Compound & Symmetry & Case & Functional & Remark & Result \\
\hline
tungsten(VI) oxide (WO₃) & P2₁/c & H dopant on an O site (HO), site 4e (2 × W, mean bond length 1.91 Å) & HSE06 & a lower state may be missing; a further charge may be stable; this method missed its lab check & most positive stable charge state 1 e; lowest stable defect charge state 0.00 e \\
romarchite (stannous oxide) & - & Cu dopant on a Sn site (CuSn) & HSE06 & a lower state may be missing; a further charge may be stable; this method missed its lab check & most positive stable charge state 0.00 e; lowest stable defect charge state -1 e \\
hafnia (HfO₂) & Pca2₁ & Cd dopant on a Hf site (CdHf) & DD-RSH-CAM & a further charge may be stable & most positive stable charge state 0.00 e; lowest stable defect charge state -2 e \\
t-zirconium dioxide & - & Ar in an interstitial position (Arᵢ) & DD-RSH-CAM & a lower state may be missing; the carriers may be the host's own; a further charge may be stable; this method missed its lab check & most positive stable charge state 4 e; lowest stable defect charge state -1 e \\
rutile stannic oxide & - & Al dopant on a Sn site (AlSn) & DD-RSH-CAM & the carriers may be the host's own; a charge may not be stable; a further charge may be stable; this method missed its lab check & most positive stable charge state 2 e \\
h-boron nitride & - & Gd dopant on a B site (GdB) & DD-RSH-CAM & a charge may not be stable & most positive stable charge state 2 e \\
alpha-gallium(III) nitride & - & Li in an interstitial position (Liᵢ) & HSE06 & a lower state may be missing; this method missed its lab check & most positive stable charge state 1 e; lowest stable defect charge state 0.00 e \\
ZnInGaO4 & R3m & Ca on Ga's site & r²SCAN with HSE06 band edges & a further charge may be stable; this method missed its lab check & most positive stable charge state 0.00 e; lowest stable defect charge state -1 e \\
wurtzite InN & P63mc & S on N's site & HSE06 & a further charge may be stable; this method missed its lab check & most positive stable charge state 1 e; lowest stable defect charge state 0.00 e \\
Al₇ScN₈ & Cm & Sn dopant on a Sc site (SnSc), alloy with an ordered atomic arrangement & HSE06 & this method missed its lab check & most positive stable charge state 1 e; lowest stable defect charge state -1 e \\
ceria (cerium dioxide) & Fm3̄m & As in an interstitial position (Asᵢ) & HSE06 & a lower state may be missing; a further charge may be stable; this method missed its lab check & most positive stable charge state 5 e; lowest stable defect charge state -1 e \\
zinc-blende indium(III) phosphide & F4̄3m & O dopant on a P site (OP) & r²SCAN+rVV10 with HSE06 band edges & this method missed its lab check & most positive stable charge state 1 e; lowest stable defect charge state -1 e \\
hexagonal La2O3 & P-3m1 & interstitial N & DD-RSH-CAM & a lower state may be missing; a further charge may be stable; this method missed its lab check & most positive stable charge state 3 e \\
2H-aluminum nitride & - & C dopant on a N site (CN) & DD-RSH-CAM & a further charge may be stable; this method missed its lab check & most positive stable charge state 5 e; lowest stable defect charge state -1 e \\
anosovite-type tantalum(V) nitride & - & Ru in an interstitial position (Ruᵢ) & DD-RSH-CAM & a lower state may be missing; a charge may not be stable; a further charge may be stable; this method missed its lab check & most positive stable charge state 5 e \\
substitutional N on the Te site in freestanding 2H-MoTe₂ monolayer & - & - & HSE06 & - & maximum stable charge state 0.00 e; lowest thermodynamically stable charge state -1 e \\
InAl7N8 & Cm & interstitial Li, an ordered alloy & HSE06 & a lower state may be missing; this method missed its lab check & most positive stable charge state 1 e; lowest stable defect charge state 0.00 e \\
AlIn₃As₄ & P4̄3m & F in an interstitial position (Fᵢ), alloy with an ordered atomic arrangement & HSE06 & a lower state may be missing; this method missed its lab check & most positive stable charge state 1 e; lowest stable defect charge state -1 e \\
HfZrO4 & P-1 & Y on Zr's site, an ordered alloy & DD-RSH-CAM & this method missed its lab check & most positive stable charge state 1 e; lowest stable defect charge state -1 e \\
tetragonal PbTiO3 & P4mm & Zn on Pb's site & r²SCAN with HSE06 band edges & - & most positive stable charge state 1 e; lowest stable defect charge state 0.00 e \\
zinc-blende InAs & F-43m & Mg on In's site & HSE06 & this method missed its lab check & most positive stable charge state 0.00 e; lowest stable defect charge state -1 e \\
zinc-blende aluminum arsenide & F4̄3m & Ta dopant on an Al site (TaAl) & r²SCAN with HSE06 band edges & - & most positive stable charge state 2 e; lowest stable defect charge state 0.00 e \\
rhombohedral germanium monotelluride & - & Ni in an interstitial position (Niᵢ) & DD-RSH-CAM & a lower state may be missing; a charge may not be stable; a further charge may be stable; this method missed its lab check & most positive stable charge state 2 e \\
zinc-blende gallium antimonide & - & S dopant on a Sb site (SSb) & DD-RSH-CAM & this method missed its lab check & most positive stable charge state 1 e; lowest stable defect charge state 0.00 e \\